Computed values

Compound & Case & Theory & Remark & Bader effective charge of molybdenum in the ground state [e] & Bader charge of Mo with the core hole (hole charge included) [e] \\
\hline
p(2×1)-O/Mo(110) (0.5 ML, threefold hollow) & surface Mo atom (bonded to O, H and 10 Mo; 1.2 Å below the adsorbate-free surface's top heavy atom) beside reacted Ta(NMe2)5 (split into C8H24N4Ta (on Mo and O) and C2H6N (on Mo)), coverage = 0.89/nm2 & r2SCAN on r2SCAN+rVV10 geometries & other products may be lower & 0.35 & -0.09 \\